| crystal | case | functional | remark | segregation energy relative to a substitutional site in bulk Al (negative = favorable segregation) [eV] |
|---|---|---|---|---|
| Hg solute at the Σ5(210)[001] STGB in fcc Al | substituting for Al 2.9 Å from the boundary plane, one solute atom per 0.89 nm² | r2SCAN | this method missed its lab check | -0.06 |